## Hf4InC2As [No. 187]
GGA-PBEsol results
elastic constant C33: 273.9 GPa
elastic constant C44: 107.2 GPa
Hill-averaged Poisson ratio: 0.238
longitudinal sound velocity vl (polycrystalline): 4.907 km/s
transverse wave speed cT in a polycrystalline solid: 2.878 km/s
Debye temperature from elastic constants: 374.2 K

## Sn5SSe2Te2 [No. 160]
r²SCAN results
remark: doubtful: the gap is so narrow that the bands may be inverted
directionally averaged hole effective mass (harmonic mean): 0.191 m0

## ordered GaAs0.875Sb0.125 [No. 115], on the lattice of In8As7Sb
r2SCANh results
theoretical minimum direct energy gap: 0.157 eV

## ZrRu3B [No. 221]
LDA results
DOS near EF (about ±0.2 eV): 0.537 states/eV per atom

## Pd4PtAg4 [No. 139], +2% uniaxial strain along [001]
r2SCAN+rVV10 results
DOS near EF (about ±0.2 eV): 0.469 states/eV per atom
strain energy: 1.455 meV atom⁻¹
σ (uniaxial, tension positive): 1.596 GPa

## CsZn4P2As [No. 123]
GGA-PBEsol results
transverse wave speed cT in a polycrystalline solid: 2.209 km/s
Debye temperature from elastic constants: 263.3 K

## ScBiO4 [C2/c]
SevenNet-l3i5 (machine-learned potential) results
frequency of the lowest Γ-point optical mode (negative values denote imaginary frequencies): 90.53 1/cm

## MgHgTe2 [Pmn21]
r²SCAN results
frequency of the lowest Γ-point optical mode (negative values denote imaginary frequencies): 20.31 1/cm